Simulation summary

monoclinic TiMo2Si3Ge3 (C2) by r2SCAN meta-GGA -> a 4.786 Å, b lattice parameter 8.237 Å, c 6.563 Å, theoretical density 6.956 g/cm^3, mean nearest-neighbor separation 2.564 Å, lattice angle β of the conventional cell 90.11 °
MgCd4SeTe4 (R3m) by r2SCAN meta-GGA -> formation energy -0.69 eV/atom
triclinic C2H6N10S2 (P-1), at 3 GPa by PET-OMat-S+D3(BJ) (machine-learned potential) (remark: without LO-TO splitting) -> highest Γ-point phonon frequency 3048 cm⁻¹
cubic Rb3RhH6 (Fm-3m), at 1.5 GPa by DSH -> calculated smallest valence-to-conduction band gap at the same k-point 6.216 eV
cubic tripotassium hexafluoroaluminate, starting from the Fm-3m structure by DSH -> calculated smallest valence-to-conduction band gap at the same k-point 12.89 eV
monoclinic Ba2InSbP (P21/m), at 1 GPa by PET-OMat-S (machine-learned potential) -> atomic volume 35.4 Å3/atom
NiAg2Cu4 (R3m) by PET-OMat-S (machine-learned potential) -> formation energy 0.12 eV/atom
cubic CsVCl6 (F-43m) by GGA-PBEsol -> me* 2.21 m_e
tetragonal Hg2SeTe (I-42m) by SevenNet-l3i5+D3(BJ) (machine-learned potential) -> formation energy -0.13 eV/atom
trigonal NaIrS2 (P-3m1) by GGA-PBEsol -> calculated smallest valence-to-conduction band gap at the same k-point 1.185 eV
V5MoFe4 (P4/mmm) by GGA-PBEsol -> lowest Γ-point phonon frequency excluding acoustic modes (imaginary reported as negative) 65.54 cm⁻¹
orthorhombic Hf2SiGeO8 (Pmma) by GGA-PBEsol -> hole eff. mass (directional harmonic avg.) 1.764 m_e
Ba5Zn6 (P-6m2) by PET-OMat-S (machine-learned potential) -> formation energy -0.16 eV/atom
Mn3Co4Ga (P4/mmm) by mBEEF -> calculated band gap Eg 0.00 eV
U2N2Te (I4/mmm) by r2SCAN meta-GGA -> average DOS within approximately ±0.2 eV of the Fermi level 0.677 states/eV per atom, spin polarisation in the vicinity of the Fermi level 100 %, largest local spin magnetic moment μ_spin 1.958 μ_B
monoclinic Ni7Cu2 (C2/m) by BEEF-vdW -> average DOS within approximately ±0.2 eV of the Fermi level 1.486 states/eV per atom, spin polarisation in the vicinity of the Fermi level -74.43 %, largest local spin magnetic moment μ_spin 0.548 μ_B
hexagonal Ta2MoSe4Te2 (P-6m2) by rev-vdW-DF2 -> average DOS within approximately ±0.2 eV of the Fermi level 0.727 states/eV per atom
Cr2GaC MAX phase (P63/mmc), -1% biaxial strain in the (0001) plane by optPBE-vdW -> atomic volume 11.1 Å3/atom
trigonal Ru3Ag2Ni7 (P3m1) by SevenNet-0 (machine-learned potential) -> lowest Γ-point phonon frequency excluding acoustic modes (imaginary reported as negative) 24.57 cm⁻¹
orthorhombic TaRuCoCu (Pmmm) by GGA-PBEsol -> a 3.517 Å, b lattice parameter 3.833 Å, c 3.835 Å, theoretical density 12.99 g/cm^3, mean nearest-neighbor separation 2.601 Å
tetragonal La4Cu4O4SSe3 (P4mm), uniaxial [110] strain of +0.8% by GW (G0W0@HSE06) -> calculated band gap Eg 2.80 eV
orthorhombic Hf2TiN (Cmmm) by r2SCAN meta-GGA -> formation energy -0.90 eV/atom
hexagonal YSiGe (P6/mmm) by MS-PBEl (remark: doubtful: it includes the strain energy of another functional's geometry) -> formation energy -0.47 eV/atom
orthorhombic C3H3BrO2 (Cmc21), at 4 GPa by OFR2 -> lowest photon energy hν with α ≥ 10 μm⁻¹ 2.852 eV, reflectance at 589 nm 14.62 %, n at 589 nm 2.239, imaginary refractive index (589 nm) 0.000, n at 193 nm 1.579, imaginary refractive index (193 nm) 0.536